compound & space group & theory & remark & energy of mixing from MgZn5SSe5 and MgZn5STe5 in the Pm structure [meV/atom] \\
\hline
MgZn5STe4Se & Pm & B1WC & doubtful: it includes the strain energy of another functional's geometry & 16.70 \\